DFT results

Within PBE0-D3(BJ), gaseous AuMe3(PEt3) is found to have a μ of 5.64 D, a HOMO eigenvalue of -6.09 eV, a computed E_gap (HOMO-LUMO) of 5.63 eV, a zero point energy of 814.8 kJ mol⁻¹, a standard molar entropy at 298 K of 593 J/(mol K) and a harmonic wavenumber of the most intense infrared absorption of 3128 1/cm. Within ωB97X-D3(BJ), gaseous SiH2ClCH2CHCH2 is found to have a μ of 1.69 D. Within ωB97X-D3(BJ), gaseous Si(CH3)3(OSi(OH)(OSiH3)2) is found to have a μ of 0.91 D. Within scalar-relativistic r²SCAN, the isolated neutral Se–Mo diatomic system (lowest-energy state found, μ > 0 for Mo(δ+) polarity) is found to have a dipole moment at R = 1.3 Å of -0.85 D, a dipole moment at R = 1.4 Å of -0.58 D, a dipole moment at R = 1.5 Å of 0.00 D, a dipole moment at R = 1.6 Å of 0.44 D, a dipole moment at R = 1.8 Å of 1.88 D and a dipole moment at R = 2 Å of 2.84 D. Within PBE0-D3(BJ), gaseous AsH2(OiPr) is found to have a μ of 1.34 D, a HOMO eigenvalue of -7.74 eV, a computed E_gap (HOMO-LUMO) of 7.24 eV, a zero point energy of 298.9 kJ mol⁻¹, a standard molar entropy at 298 K of 359 J/(mol K) and a harmonic wavenumber of the most intense infrared absorption of 2123 1/cm. Within ωB97X-D3(BJ), gaseous Al(OSi(OH)(OSiH3)2)(CH3CH(CH3)O)(CH3) is found to have a μ of 2.81 D. gaseous Ru(OSi(OH)3)(dmpd) (dmpd: 2,4-dimethylpentadienyl) was studied in ωB97X-D3(BJ), where its μ equals 2.28 D. Within PBE0-D3(BJ), gaseous NiCl2(SMe2) is found to have a μ of 5.73 D, a HOMO eigenvalue of -7.52 eV, a computed E_gap (HOMO-LUMO) of 4.23 eV, a zero point energy of 209.9 kJ mol⁻¹, a standard molar entropy at 298 K of 435 J/(mol K) and a harmonic wavenumber of the most intense infrared absorption of 451 1/cm. Within scalar-relativistic r²SCAN, an isolated pair of neutral Cl and Tc atoms (lowest electronic state found, positive if the Tc end is positive) is found to have a dipole moment at R = 2 Å of 2.75 D. Within scalar-relativistic r²SCAN, the isolated neutral Mn–Br diatomic system (lowest-energy state found, μ > 0 for Br(δ+) polarity) is found to have a dipole moment at R = 1.2 Å of -0.78 D, a dipole moment at R = 1.3 Å of -1.24 D, a dipole moment at R = 1.4 Å of -1.51 D, a dipole moment at R = 1.5 Å of -1.71 D, a dipole moment at R = 1.6 Å of -1.90 D and a dipole moment at R = 1.8 Å of -2.13 D. gaseous HNiPr2 (name: diisopropylamine) was studied in ωB97M-V without VV10//ωB97X-D3(BJ), where its dipole moment μ equals 0.89 D and its static electronic polarizability (α_xx + α_yy + α_zz)/3 equals 13.0 Å^3. gaseous Ru(EtCp)Et(CO)2 (name: dicarbonyl(ethyl)(ethylcyclopentadienyl)ruthenium) was studied in ωB97M-V without VV10//ωB97X-D3(BJ), where its dipole moment μ equals 3.28 D. Within PBE0-D3(BJ), gaseous ZnI is found to have a μ of 2.27 D, a HOMO eigenvalue of -6.36 eV, a computed E_gap (HOMO-LUMO) of 2.77 eV, a zero point energy of 1.3 kJ mol⁻¹, a standard molar entropy at 298 K of 264 J/(mol K) and a harmonic wavenumber of the most intense infrared absorption of 217 1/cm. Within PBE0-D3(BJ), gaseous AlBr3(NMe3) is found to have a μ of 6.58 D, a HOMO eigenvalue of -7.76 eV, a computed E_gap (HOMO-LUMO) of 7.18 eV, a zero point energy of 336.1 kJ mol⁻¹, a standard molar entropy at 298 K of 456 J/(mol K) and a harmonic wavenumber of the most intense infrared absorption of 464 1/cm. gaseous ScEtCl2 (name: dichloro(ethyl)scandium) was studied in ωB97M-V without VV10//ωB97X-D3(BJ), where its dipole moment μ equals 2.96 D. Within scalar-relativistic r²SCAN, the isolated neutral He–Ge diatomic system (lowest-energy state found, μ > 0 for Ge(δ+) polarity) is found to have a dipole moment at R = 0.3 Å of -1.00 D, a dipole moment at R = 0.35 Å of -1.16 D, a dipole moment at R = 0.4 Å of -1.36 D, a dipole moment at R = 0.45 Å of -1.60 D, a dipole moment at R = 0.5 Å of -1.86 D and a dipole moment at R = 0.6 Å of -2.24 D. gaseous CuCl(C2Me2) (C2Me2: 2-butyne) was studied in PBE0-D3(BJ), where its μ equals 6.98 D, its HOMO eigenvalue equals -6.88 eV, its computed E_gap (HOMO-LUMO) equals 5.85 eV, its zero point energy equals 228.5 kJ mol⁻¹, its standard molar entropy at 298 K equals 386 J/(mol K) and its harmonic wavenumber of the most intense infrared absorption equals 1467 1/cm. gaseous AsH2(iBu) was studied in PBE0-D3(BJ), where its μ equals 1.06 D, its HOMO eigenvalue equals -7.17 eV, its computed E_gap (HOMO-LUMO) equals 6.87 eV, its zero point energy equals 361.8 kJ mol⁻¹, its standard molar entropy at 298 K equals 364 J/(mol K) and its harmonic wavenumber of the most intense infrared absorption equals 2194 1/cm. Within PBE0-D3(BJ), gaseous BiH2(vinyl) is found to have a μ of 0.86 D, a HOMO eigenvalue of -7.34 eV, a computed E_gap (HOMO-LUMO) of 6.83 eV, a zero point energy of 141.6 kJ mol⁻¹, a standard molar entropy at 298 K of 315 J/(mol K) and a harmonic wavenumber of the most intense infrared absorption of 1814 1/cm. Within ωB97M-V without VV10//ωB97X-D3(BJ), gaseous InCl2(NC4H8) (name: dichloro(pyrrolidino)indium) is found to have a dipole moment μ of 3.12 D. Within ωB97M-V without VV10//ωB97X-D3(BJ), gaseous 4-ClC6H4NH2 (name: 4-chloroaniline) is found to have a dipole moment μ of 3.20 D and a static electronic polarizability (α_xx + α_yy + α_zz)/3 of 14.4 Å^3. gaseous Te(NCO)2 (name: bis(isocyanato)tellurium) was studied in ωB97M-V without VV10//ωB97X-D3(BJ), where its dipole moment μ equals 2.77 D. gaseous Ir(acac)(cod) (name: (acetylacetonato)(1,5-cyclooctadiene)iridium) was studied in ωB97M-V without VV10//ωB97X-D3(BJ), where its dipole moment μ equals 1.93 D. Within ωB97M-V without VV10//ωB97X-D3(BJ), gaseous RuF2(CO)4 (name: tetracarbonyldifluororuthenium) is found to have a dipole moment μ of 5.31 D.